With PBEsol+DMFT, we obtain for intermetallic HfZr5FeNi in Fmm2 a largest local d moment surviving at long times in the paramagnet of 0.525 Bohr magnetons, a largest instantaneous d-shell magnetic moment of 1.781 Bohr magnetons and a quasiparticle mass renormalisation of 1.216.
With PBEsol+DMFT, we obtain for a neutral Pd vacancy (next to 3 Co and 9 Pd) in Co2Pd3 in R-3m (35-atom cell) a largest local d moment surviving at long times in the paramagnet of 1.572 Bohr magnetons and a largest instantaneous d-shell magnetic moment of 1.903 Bohr magnetons.